Computed values

## LiBa4B3N6 (Im-3m)
r2SCAN+rVV10 results
G: 31 GPa
elastic modulus (E): 80 GPa

## Sc2Hf3N6 (C2/m)
r²SCAN results
G: 143 GPa
elastic modulus (E): 347 GPa

## Ir2AgP2Br (I4/mmm)
r²SCAN results
G: 36 GPa
elastic modulus (E): 95 GPa

## K4IrCuSn9 (Fmm2)
r2SCAN+rVV10 results
G: 5 GPa
elastic modulus (E): 13 GPa

## dimolybdenum phosphide (Pnma)
r²SCAN results
G: 112 GPa
elastic modulus (E): 291 GPa

## RbTiVS4 (Cm)
r²SCAN results
G: 22 GPa
elastic modulus (E): 56 GPa

## LiCuO2 (C2/c)
r2SCAN+U results
G: 56 GPa
elastic modulus (E): 138 GPa

## Ba10Au3I17 (P2_1/m)
r2SCAN+rVV10 results
G: 11 GPa
elastic modulus (E): 28 GPa

## Mg8ZnN6 (P6_3/mcm)
r²SCAN results
G: 79 GPa
elastic modulus (E): 194 GPa

## LuCo2B2 (I4/mmm)
r²SCAN results
G: 127 GPa
elastic modulus (E): 299 GPa

## RaB2O4 (R-3c)
r2SCAN+rVV10 results
G: 13 GPa
elastic modulus (E): 35 GPa

## La6SnTe7 (P2_1)
r2SCAN+rVV10 results
G: 31 GPa
elastic modulus (E): 78 GPa